Compound  Case  Method  Remark  ΔE relative to the polar Pca2_1 film [meV per formula unit]
monoclinic (P21/c) Hf0.5Zr0.5O2 with Sc on 6.25% of the cation sites and compensating vacancies on 1.56% of the O sites  clamped to the polar phase's (001) plane at +3% biaxial strain, in its own lowest orientation, one quasi-random Hf15Zr15Sc2O63 cell  DFT-LDA  not checked against measurements  -111.2
polar orthorhombic (Pca21) Hf0.5Zr0.5O2 with Y on 6.25% of the cation sites and compensating vacancies on 1.56% of the O sites  clamped to the polar phase's (111) plane at -1% biaxial strain, in its own lowest orientation, one quasi-random Hf15Zr15Y2O63 cell  DFT-LDA  not checked against measurements  -0.2
Ce-doped orthorhombic Pbcn Hf0.5Zr0.5O2 with 6.25% of cation sites doped  clamped to the polar phase's (001) plane at 0% biaxial strain, in its own lowest orientation, one quasi-random Hf15Zr15Ce2O64 cell  GGA-PBEsol  not checked against measurements  96.6
P21/c phase of HfO2  clamped to the polar phase's (001) plane at -2% biaxial strain, in its own lowest orientation  DFT-LDA  not checked against measurements  -40.5
tetragonal (P42/nmc) HfO2:Ba with Ba at a cation-site fraction of 3.12% and compensating V_O at an O-site fraction of 1.56%  clamped to the polar phase's (001) plane at +1% biaxial strain, in its own lowest orientation, one quasi-random Hf31BaO63 cell  r²SCAN+rVV10  this method missed its lab check; the tetragonal cell is distorted, and is tetragonal only on average  79.6
polar Pca2₁ phase of Hf0.5Zr0.5O2 with 3.12 cat.% Mg and compensating vacancies on 1.56% of O sites  clamped to the polar phase's (111) plane at 0% biaxial strain, in its own lowest orientation, one quasi-random Zr16Hf15MgO63 cell  r2SCAN meta-GGA  not checked against measurements  0.0
monoclinic (P21/c) Hf0.5Zr0.5O2 with Ga on 6.25% of the cation sites and compensating vacancies on 1.56% of the O sites  clamped to the polar phase's (001) plane at -2% biaxial strain, in its own lowest orientation, one quasi-random Hf15Zr15Ga2O63 cell  DFT-LDA  not checked against measurements  -28.6
P21/c monoclinic phase of ZrO2 with Ca dopants at 3.12% of cation sites and charge-neutralizing O vacancies at 1.56% of sites  clamped to the polar phase's (001) plane at 0% biaxial strain, in its own lowest orientation, one quasi-random Zr31CaO63 cell  HSE06 on r²SCAN+rVV10 geometries  not checked against measurements  -47.7
polar orthorhombic (Pca21) ZrO2 with Ti on 6.25% of the cation sites  clamped to the polar phase's (001) plane at +2% biaxial strain, in its own lowest orientation, one quasi-random Zr30Ti2O64 cell  DFT-LDA  not checked against measurements  -9.9
polar Pca2₁ phase of ZrO2 with 3.12 cat.% Ba and compensating vacancies on 1.56% of O sites  clamped to the polar phase's (111) plane at +3% biaxial strain, in its own lowest orientation, one quasi-random Zr31BaO63 cell  DFT-LDA  not checked against measurements  0.0
HfO2:Ti (Pca2₁, Ti on 6.25% of cation sites)  clamped to the polar phase's (111) plane at +2% biaxial strain, in its own lowest orientation, one quasi-random Hf30Ti2O64 cell  r²SCAN+rVV10  not checked against measurements  0.0
P21/c phase of ZrO2  clamped to the polar phase's (001) plane at +1% biaxial strain, in its own lowest orientation  r2SCAN meta-GGA  not checked against measurements  -46.0
HfO2 + 3.12 at.% Sr (cation basis), orthorhombic Pbca, antipolar, with 1.56% of O sites empty to balance the dopant charge  clamped to the polar phase's (001) plane at -1% biaxial strain, in its own lowest orientation, one quasi-random Hf31SrO63 cell  r²SCAN+rVV10  not checked against measurements  -24.3
tetragonal (P42/nmc) Hf0.5Zr0.5O2:Gd with Gd at a cation-site fraction of 6.25% and compensating V_O at an O-site fraction of 1.56%  clamped to the polar phase's (001) plane at +3% biaxial strain, in its own lowest orientation, one quasi-random Hf15Zr15Gd2O63 cell  DFT-LDA  the same calculation in r2SCAN+rVV10 missed its lab check; the tetragonal cell is distorted, and is tetragonal only on average  50.3
HfO2:Ce (Pca2₁, Ce on 6.25% of cation sites)  clamped to the polar phase's (001) plane at -2% biaxial strain, in its own lowest orientation, one quasi-random Hf30Ce2O64 cell  GGA-PBEsol  not checked against measurements  -23.4
monoclinic (P21/c) HfO2 with Mg on 3.12% of the cation sites and compensating vacancies on 1.56% of the O sites  clamped to the polar phase's (111) plane at -3% biaxial strain, in its own lowest orientation, one quasi-random Hf31MgO63 cell  GGA-PBEsol  not checked against measurements; the monoclinic phase is strongly distorted  -20.2
HfO2 + 6.25 at.% Al (cation basis), orthorhombic Pbca, antipolar, with 1.56% of O sites empty to balance the dopant charge  clamped to the polar phase's (001) plane at -3% biaxial strain, in its own lowest orientation, one quasi-random Hf30Al2O63 cell  r2SCAN meta-GGA  not checked against measurements  -59.9
P21/c monoclinic phase of ZrO2 with Mg dopants at 3.12% of cation sites and charge-neutralizing O vacancies at 1.56% of sites  clamped to the polar phase's (111) plane at +2% biaxial strain, in its own lowest orientation, one quasi-random Zr31MgO63 cell  DFT-LDA  not checked against measurements  -10.7
P21/c monoclinic phase of Hf0.5Zr0.5O2 with Al dopants at 6.25% of cation sites and charge-neutralizing O vacancies at 1.56% of sites  clamped to the polar phase's (001) plane at -3% biaxial strain, in its own lowest orientation, one quasi-random Hf15Zr15Al2O63 cell  r²SCAN+rVV10  not checked against measurements  -28.2
HfO2:Si (Pca2₁, Si on 6.25% of cation sites)  clamped to the polar phase's (001) plane at -2% biaxial strain, in its own lowest orientation, one quasi-random Hf30Si2O64 cell  GGA-PBEsol  not checked against measurements  0.0
Ti-doped orthorhombic Pbcn Hf0.5Zr0.5O2 with 6.25% of cation sites doped  clamped to the polar phase's (001) plane at -2% biaxial strain, in its own lowest orientation, one quasi-random Hf15Zr15Ti2O64 cell  GGA-PBEsol  not checked against measurements  29.4
t-phase ZrO2 (space group P42/nmc) with 6.25 cation% Si  clamped to the polar phase's (111) plane at -2% biaxial strain, in its own lowest orientation, one quasi-random Zr30Si2O64 cell  r2SCAN meta-GGA  the same calculation in r2SCAN+rVV10 missed its lab check; the polar phase is strongly distorted  -64.4
polar Pca2₁ phase of Hf0.5Zr0.5O2 with 3.12 cat.% Ca and compensating vacancies on 1.56% of O sites  clamped to the polar phase's (001) plane at +2% biaxial strain, in its own lowest orientation, one quasi-random Zr16Hf15CaO63 cell  DFT-LDA  not checked against measurements  -14.0
polar Pca2₁ phase of ZrO2 with 6.25 cat.% Gd and compensating vacancies on 1.56% of O sites  clamped to the polar phase's (111) plane at +2% biaxial strain, in its own lowest orientation, one quasi-random Zr30Gd2O63 cell  r2SCAN meta-GGA  not checked against measurements  0.0